r2SCAN meta-GGA predicts that Rh5Sr2Ge4 in Fmmm, #69 has a bare conduction-electron plasma energy Ep of 3.78 eV, a minimum Drude plasma frequency over polarization directions of 2.35 eV, a lowest plasmon energy of 12.82 eV, a localised surface plasmon Q factor (−ε1/ε2) for 633 nm light of 0.04, a percentage of solar radiation absorbed by an opaque slab of 45 % and a visible light transmittance of a 10 nm film of 36 %.
r2SCAN meta-GGA predicts that Au3Y2Ca2 in R-3m, #166 has a bare conduction-electron plasma energy Ep of 3.50 eV, a minimum Drude plasma frequency over polarization directions of 3.04 eV, a lowest plasmon energy of 3.28 eV, a width of the transparent region above the plasmon frequency of 0.00 eV, a localised surface plasmon Q factor (−ε1/ε2) for 633 nm light of 1.3 and a percentage of solar radiation absorbed by an opaque slab of 36 %.
r2SCAN meta-GGA gives V2HfB4 in Immm, #71 a bare conduction-electron plasma energy Ep of 3.29 eV, a minimum Drude plasma frequency over polarization directions of 3.04 eV, a lowest plasmon energy of 23.03 eV, a percentage of solar radiation absorbed by an opaque slab of 43 %, a visible light transmittance of a 10 nm film of 23 % and a width of the hyperbolic frequency range of 0.00 eV.
r2SCAN meta-GGA predicts that trinickel silicide (Ni3Si) in P6_3/mmc, #194 has a bare conduction-electron plasma energy Ep of 4.41 eV, a minimum Drude plasma frequency over polarization directions of 3.41 eV, a lowest plasmon energy of 19.76 eV, a localised surface plasmon Q factor (−ε1/ε2) for 633 nm light of 0.46, a percentage of solar radiation absorbed by an opaque slab of 38 % and a visible light transmittance of a 10 nm film of 25 %.
r2SCAN meta-GGA gives Nb7Ir6 in R-3m a bare conduction-electron plasma energy Ep of 2.88 eV, a minimum Drude plasma frequency over polarization directions of 2.74 eV, a lowest plasmon energy of 15.99 eV, a percentage of solar radiation absorbed by an opaque slab of 37 %, a visible light transmittance of a 10 nm film of 14 % and a width of the hyperbolic frequency range of 0.00 eV.
r2SCAN meta-GGA gives Cu2Mg2Sc3 in Cmmm, #65 a bare conduction-electron plasma energy Ep of 3.90 eV, a minimum Drude plasma frequency over polarization directions of 2.86 eV, a lowest plasmon energy of 12.47 eV, a localised surface plasmon Q factor (−ε1/ε2) for 633 nm light of 0.44, a percentage of solar radiation absorbed by an opaque slab of 36 % and a visible light transmittance of a 10 nm film of 33 %.
r2SCAN meta-GGA predicts that GaLa12Si5 in Immm, #71 has a bare conduction-electron plasma energy Ep of 1.55 eV, a minimum Drude plasma frequency over polarization directions of 1.36 eV, a lowest plasmon energy of 12.21 eV, a localised surface plasmon Q factor (−ε1/ε2) for 633 nm light of 0.13, a percentage of solar radiation absorbed by an opaque slab of 42 % and a visible light transmittance of a 10 nm film of 23 %.
r2SCAN meta-GGA predicts that AlZnMg3 in C2/m, #12 has a bare conduction-electron plasma energy Ep of 6.35 eV, a minimum Drude plasma frequency over polarization directions of 5.77 eV, a lowest plasmon energy of 12.10 eV, a localised surface plasmon Q factor (−ε1/ε2) for 633 nm light of 0.89, a percentage of solar radiation absorbed by an opaque slab of 20 % and a visible light transmittance of a 10 nm film of 13 %.